Simulation summary

[DD-r2SCAN] AlN, pair made of Hf at the Al position and a N-site vacancy, net spin 0 μB at charge +2 and 1 μB at charge +1 (remark: the pair isn't bound at some charges; such values missed their lab check): full width at half maximum of the emission band at 0 K for electron capture at charge +2 = 0.51 eV, luminescence band width at 0 K for capture of a hole by the defect with charge +1 = 0.51 eV
[HISS] HfO2 (Pca21), N at the O position, on the O site with 4 Hf neighbours at a mean 2.18 Å, net spin 1 μB at charge 0 and 0 μB at charge -1, in a metastable form at charge 0 (remark: such values missed their lab check): full width at half maximum of the emission band at 0 K for electron capture at charge 0 = 0.55 eV, luminescence band width at 0 K for capture of a hole by the defect with charge -1 = 0.52 eV